First-principles data

H<sub>2</sub>O<sub>2</sub>(ads) on a-SiO<sub>2</sub>, OH site density 4.1 /nm², non-dissociative adsorption, θ = 0.69 nm⁻² / RPBE-D3//r2SCAN+rVV10 (remark: the same calculation in r2SCAN+rVV10 missed its lab check; one small patch, and a learned potential made the glass; the surface is metastable, as it has a lower form) / adsorption energy (negative if bound): -0.67 eV
a 3-atom Ag cluster on monolayer 1T-HfS2, lowest form found, unreacted with the surface / r2SCAN+rVV10 (remark: this method missed its lab check) / binding energy per atom against isolated adatoms (positive if bound): 0.40 eV / energy to detach one atom as an isolated adatom: 1.23 eV / energy per atom relative to the bulk metal: 1.29 eV / binding energy per atom against free atoms (positive if bound): 1.88 eV
reaction RuF3Cl(g) + e⁻ → RuF3(g) + Cl⁻(g) / B2GP-PLYP-D3(BJ)//ωB97X-D3(BJ) (remark: not checked against measurements; a ground state's spin is unsure) / thermochemical threshold energy at 0 K: -1.10 eV
a-InGaZnO<sub>4</sub>, O atom (bonded to 1 In and 2 Ga; 3.51 Å from the defect) at interstitial H (charge +1; as a hydroxyl; nearest metals Ga at 2.5 Å, In at 2.6 Å, In at 2.7 Å, In at 2.9 Å and Ga at 2.9 Å) / r²SCAN (remark: such values missed their lab check; a learned potential made the glass; includes a lasting rearrangement of the glass; the sign means little, as η is near 1) / quadrupole coupling C_Q of ¹⁷O: -3.03 MHz / field-gradient asymmetry η: 0.91
gas-phase reaction ZrCp2Cl2 → ZrCp2Cl + Cl / r2SCAN+rVV10//PBE0-D3(BJ) (remark: not checked against measurements) / reaction enthalpy at 298 K: 428.1 kJ/mol
amorphous oxide with a metal composition of In:Ga:Zn = 2:1:2, O atom (bonded to 3 In and 1 Zn; 3.00 Å from the defect) at interstitial H (charge +1; as a hydroxyl; nearest metals Ga at 2.3 Å, Zn at 2.5 Å, In at 2.5 Å, Ga at 2.6 Å and Zn at 2.9 Å) / r²SCAN (remark: such values missed their lab check; a learned potential made the glass) / quadrupole coupling C_Q of ¹⁷O: 1.95 MHz / field-gradient asymmetry η: 0.67
Zn at the Ru/TiN coincidence phase boundary, (0001) plane of Ru against the Ti-terminated (111) plane of TiN, areal solute density 1/1.01 nm⁻², commensurate 16:13 surface cells, θ = 13.9°, ε(TiN) = 0.3%, 0.3% / r²SCAN (remark: this method missed its lab check; an idealized interface, with no sites tried inside the TiN; the conductor would break within itself first) / Rice-Wang change in the work of separation per solute atom (negative if embrittling) (solute on the TiN fracture surface): -0.21 eV / change in the work of separation per area (solute on the TiN fracture surface): -0.03 J/m²
Au<sub>2</sub>Y (I4/mmm) / r²SCAN (remark: not checked against measurements) / share of the projected density of states at the Fermi level (Y s orbitals): 9 % / share of the projected density of states at the Fermi level (Y p orbitals): 4 % / share of the projected density of states at the Fermi level (Y d orbitals): 51 % / share of the projected density of states at the Fermi level (Au s orbitals): 8 % / share of the projected density of states at the Fermi level (Au p orbitals): 21 % / share of the projected density of states at the Fermi level (Au d orbitals): 7 %
aqueous oxidation of the Si-H bond of Si(OSiH3)3-H (a cluster model of silicon's native oxide) by H2O2 with H3O⁺, 3 more explicit waters, c(etchant) = 1 mol/L, etchant preassembled, oxidation in multiple steps / B3LYP-D4/C-PCM (remark: this method missed its lab check) / Gibbs energy rise at 25 °C (between the two points that set ωB97M-V's barrier): 116.7 kJ/mol
the gas-phase reaction HfCl3(OH) → HfCl2(OH) + Cl / PBE0-D3(BJ) (remark: not checked against measurements) / bond dissociation enthalpy at 298 K: 502.5 kJ/mol / reaction entropy at 298 K and 1 bar: 139 J/(mol K)
metathesis reaction IrCl3 + Si2H6 → IrHCl2 + SiH3SiH2Cl in the gas phase / transition-state theory with Eckart tunneling on r2SCAN-D4//ωB97X-D3(BJ) (remark: not checked against measurements; in ωB97M-V at 300 °C it's limited by collisions, so only an upper bound; overstated, as the saddle lies below the reactants; strong spin-orbit coupling is left out) / log10 of the rate constant in cm³ molecule⁻¹ s⁻¹ (100 °C, high-pressure limit): -9.5 / log10 of the rate constant in cm³ molecule⁻¹ s⁻¹ (200 °C, high-pressure limit): -9.5 / log10 of the rate constant in cm³ molecule⁻¹ s⁻¹ (300 °C, high-pressure limit): -9.4 / log10 of the rate constant in cm³ molecule⁻¹ s⁻¹ (400 °C, high-pressure limit): -9.4
SiHCl<sub>2</sub>* → SiHCl* + Cl* on Cu(111) / harmonic transition-state theory on rev-vdW-DF2 (remark: this method missed its lab check on barriers) / log10 of the forward rate constant in s⁻¹ (200 °C): 10.2 / log10 of the forward rate constant in s⁻¹ (300 °C): 10.7 / log10 of the forward rate constant in s⁻¹ (400 °C): 11.1 / log10 of the backward rate constant in s⁻¹ (300 °C, per site at unit coverages): 10.5
WC (P-6m2), dissolved Ni, rich limits set by the pure elements or spontaneous vacancies, ignoring other compounds / PBEsol on r2SCAN geometries (remark: the same calculation in r2SCAN missed its lab check) / equilibrium activation energy of diffusion by W vacancies, from its most stable site (W-rich): 9.77 eV / equilibrium activation energy of diffusion by C vacancies, from its most stable site (W-rich): 5.81 eV / equilibrium activation energy of diffusion by W vacancies, from its most stable site (C-rich): 9.28 eV / equilibrium activation energy of diffusion by C vacancies, from its most stable site (C-rich): 7.29 eV
amorphous HfO<sub>2</sub> with 6.7 OH per 100 Å² of surface, reaction [C4H12NSi]* + Ru(tmm)(CO)3 → [C4H12NSi]Ru(tmm)(CO)2* + CO (Ru(tmm)(CO)3 = tricarbonyl(trimethylenemethane)ruthenium) at a full inhibitor layer of bis(dimethylamino)dimethylsilane (bound by SiMe2(NMe2)2 + H* → SiC4H12N* + C2H7N; 1.7 per nm²), less one molecule per cell,, in-plane cell area 1.19 nm², pressure of the gas 10 Pa / transition-state theory on optB88-vdW//r2SCAN+rVV10 (remark: not checked against measurements; an unconfirmed saddle; one patch of a glass that a learned potential made; with estimated vibrations) / log10 of the net rate per site in s⁻¹, ignoring competing reactions (150 °C): -16.9 / log10 of the net rate per site in s⁻¹, ignoring competing reactions (250 °C): -13.6 / log10 of the net rate per site in s⁻¹, ignoring competing reactions (350 °C): -11.4
W (Im-3m), substitutional Sb (W site) at the 1/2⟨111⟩ dislocation of edge character, dislocation with b = 1/2⟨111⟩ lying along ⟨112⟩ in the (110) slip plane, defect–image distance 7.7 Å along the line / RPBE on PBEsol geometries (remark: the same calculation in r2SCAN missed its lab check) / binding energy to the dislocation (positive if they attract): 1.82 eV
Cd<sub>2</sub>Lu (P6/mmm) / RPBE + Boltzmann transport (remark: the same calculation in r2SCAN missed its lab check; the phonons aren't converged; the lattice has imaginary phonons at 295 K in one or more functionals) / phonon-limited resistivity at 373 K (along a): 22.9 μΩ cm / phonon-limited resistivity at 373 K (along c): 18.0 μΩ cm / phonon-limited resistivity at 373 K (averaged over directions): 21.0 μΩ cm
amorphous oxide with a metal composition of In:Ga:Zn = 5:1:3, O atom (bonded to 3 In and 1 Zn; 2.46 Å from the defect) at an O vacancy (charge +2; the missing O was bonded to 4 In; nearest metals In at 2.2 Å, In at 2.4 Å, In at 2.4 Å, In at 2.4 Å and Zn at 3.6 Å) / LAK on r2SCAN geometries (remark: such values missed their lab check; a learned potential made the glass; the sign means little, as η is near 1) / quadrupole coupling C_Q of ¹⁷O: -2.70 MHz
reaction Ru(hfac)2* → Ru(hfac)* + hfac* on Ru(0001), hfac: hexafluoroacetylacetonate / RPBE//rev-vdW-DF2 / activation barrier from the adsorbed reactant: 0.78 eV
amorphous indium-zinc oxide (1:1 In:Zn), Zn atom (bonded to 4 O; 3.07 Å from the defect) at interstitial H (charge -1; as H on metal; nearest metals Zn at 1.7 Å, In at 1.8 Å, In at 3.1 Å, Zn at 3.1 Å and In at 3.3 Å) / r²SCAN (remark: not checked against measurements; a learned potential made the glass; usually not the lowest form at this charge; includes a lasting rearrangement of the glass; without the cell's charged background, about 0.2 eV higher per unit of positive charge; with the core hole its sign may differ) / initial-state Zn 1s binding-energy shift (relative to its element's mean in the defect-free film): -0.12 eV / initial-state Zn 1s binding-energy shift (relative to the same atom without the defect): 0.04 eV
gas-phase dissociation GaMe3(CO) → GaMe2(CO) + CH3 / B2GP-PLYP-D3(BJ)//ωB97X-D3(BJ) (remark: not checked against measurements) / bond dissociation energy at 0 K: 2.95 eV
amorphous In-Ga-Zn oxide (In:Ga:Zn = 1:3:2), Zn atom (bonded to 4 O; 3.05 Å from the defect) at interstitial H (charge -1; as H on metal; nearest metals Zn at 1.8 Å, In at 1.8 Å, Ga at 2.6 Å, Zn at 2.9 Å and Zn at 3.0 Å) / r²SCAN (remark: not checked against measurements; a learned potential made the glass; usually not the lowest form at this charge; without the cell's charged background, about 0.2 eV higher per unit of positive charge; with the core hole its sign may differ) / initial-state Zn 1s binding-energy shift (relative to its element's mean in the defect-free film): 0.16 eV / initial-state Zn 1s binding-energy shift (relative to the same atom without the defect): 0.00 eV
amorphous oxide with a metal composition of In:Ga:Zn = 2:1:3, O atom (neighbours Zn at 1.92 Å (which has 4 O), Ga at 2.02 Å (5 O), In at 2.26 Å (5 O), In at 2.37 Å (5 O); 2.54 Å from the defect) at an O vacancy (charge +1; the missing O was bonded to 2 In and 2 Zn; nearest metals In at 1.8 Å, Zn at 1.8 Å, Zn at 2.4 Å, In at 2.4 Å and Zn at 3.7 Å) / HSE06 on r2SCAN geometries (remark: not checked against measurements; a learned potential made the glass; it may ionize in a larger cell; this form is never the stable one in HSE06) / isotropic ¹⁷O hyperfine coupling: -41.7 MHz / principal ¹⁷O hyperfine value (smallest in size): -29.3 MHz / principal ¹⁷O hyperfine value (middle in size): -29.4 MHz / principal ¹⁷O hyperfine value (largest in size): -66.2 MHz
iodine-modified NiSi(010) (initially bare, 0.9 adsorbed I/nm², Pnma indexing with b as the smallest lattice constant), surface area of 1.13 nm² per cell / r2SCAN+rVV10 (remark: from a provisional projection; the starting surface has a lower form) / mean I-Si ICOHP (added I bonded to 1 Si): -4.91 eV / mean I-Si bond order ICOBI (added I bonded to 1 Si): 0.84
amorphous Ta2O5 with 4.7 OH per nm², reaction O-H* + Mo(PhEt)2 → O-Mo(PhEt)(PhEt·H)* (Mo(PhEt)2 = bis(ethylbenzene)molybdenum), 1.27 nm² cell / rev-vdW-DF2//r2SCAN+rVV10 (remark: r2SCAN+rVV10 missed its lab check on barriers; a lower path may exist; crowded by its periodic images; one patch of a glass that a learned potential made; the slab has a lower form) / activation barrier (from the adsorbed state): 1.19 eV / transition-state energy (relative to the separated reactants): 0.01 eV